Compound & Symmetry & Method & Remark & ΔE$_{mix}$ vs. P2/m ZrSn$_{3}$S$_{8}$ and P2/m ZrSn$_{3}$Te$_{8}$ [meV atom⁻¹] \\
\hline
monoclinic ZrSn$_{3}$TeS$_{7}$ & Pm & MACE-MPA-0 (machine-learned potential) & doubtful: it includes the strain energy of another functional's geometry & 8.109 \\